Calculated properties

DD-PBE0 on HSE06 geometries predicts that Ge on Al's site next to O on N's site in wurtzite AlN (P63mc) (charge -1, spin 1/2, about C1 symmetry, nucleus: Al with 4 N at 1.85 to 1.90 Å, 3.14 Å from the atom with the most spin) (remark: this charge is never the stable one) has an aluminum-27 nuclear quadrupole coupling eQV_zz/h of 3.50 MHz and an integrated spin magnetization in the atom's Voronoi volume of 0.004 electrons. r2SCAN on HSE06 geometries gives an aluminum–vacancy defect pair (Al_{Hf}–V_{O}) in orthorhombic hafnium(IV) oxide (Pca21, #29) (charge 0, spin 1/2, on the O site with 4 Hf at a mean 2.18 Å, about C1 symmetry, nucleus: Al with 6 O at 1.91 to 2.12 Å, part of the defect, 3.77 Å from the atom with the most spin) (remark: the electron may be partly the host's own) an aluminum-27 nuclear quadrupole coupling eQV_zz/h of -3.38 MHz and an integrated spin magnetization in the atom's Voronoi volume of 0.002 electrons. PBEsol on HSE06 geometries predicts that La on Al's site next to La on Al's site in α-Al2O3 (R-3c) (charge +1, spin 1/2, about C1 symmetry, nucleus: Al with 6 O at 1.80 to 2.01 Å, 1.96 Å from the atom with the most spin) has an aluminum-27 nuclear quadrupole coupling eQV_zz/h of 4.33 MHz and an integrated spin magnetization in the atom's Voronoi volume of -0.005 electrons. DD-PBE0 on HSE06 geometries gives an aluminum–yttrium defect pair (Al_{Ti}–Y_{Ti}) in anatase titanium(IV) oxide (charge -1, spin 1/2, about Cs symmetry, nucleus: Al with 6 O at 1.85 to 2.03 Å, part of the defect, 2.03 Å from the atom with the most spin) (remark: this charge is never the stable one) an aluminum-27 nuclear quadrupole coupling eQV_zz/h of -4.93 MHz and an integrated spin magnetization in the atom's Voronoi volume of -0.006 electrons. DFT-HSE06 gives an aluminum–manganese defect pair (Al_{Ga}–Mn_{Ga}) in gallium mononitride (charge +1, spin 3/2, about C1 symmetry, nucleus: Al with 4 N at 1.88 to 1.90 Å, part of the defect, 3.21 Å from the atom with the most spin) (remark: the sign means little, as η is near 1) an aluminum-27 nuclear quadrupole coupling eQV_zz/h of -1.63 MHz and an asymmetry of the EFG tensor of 0.98. r2SCAN on HSE06 geometries predicts that Al on Si's site next to a vacancy of C in 3C-SiC (F-43m) (3C polytype, charge 0, spin 1/2, about Cs symmetry, nucleus: Al with 3 C at 1.96 to 1.97 Å, part of the defect, 3.1 Å from the atom with the most spin) has an aluminum-27 nuclear quadrupole coupling eQV_zz/h of 21.5 MHz and an integrated spin magnetization in the atom's Voronoi volume of 0.019 electrons. r2SCAN on HSE06 geometries gives an aluminum–zinc defect pair (Al_{Ga}–Zn_{Ga}) in monoclinic gallium sesquioxide (charge +1, spin 1, on the Ga site with 4 O at a mean 1.84 Å and the Ga site with 6 O at a mean 2.00 Å, about C1 symmetry, nucleus: Al with 6 O at 1.87 to 1.99 Å, part of the defect, 1.97 Å from the atom with the most spin) an aluminum-27 nuclear quadrupole coupling eQV_zz/h of 2.76 MHz and an integrated spin magnetization in the atom's Voronoi volume of -0.006 electrons. DD-PBE0 on HSE06 geometries gives Al on Zr's site next to La on Zr's site in HfZrO4 (Pc) (polar orthorhombic phase, Hf and Zr in alternate (001) planes, charge -1, spin 1/2, about C1 symmetry, nucleus: Al with 4 O at 1.82 to 1.87 Å, part of the defect, 2.82 Å from the atom with the most spin) (remark: this charge is never the stable one) an aluminum-27 nuclear quadrupole coupling eQV_zz/h of -8.98 MHz and an integrated spin magnetization in the atom's Voronoi volume of -0.005 electrons.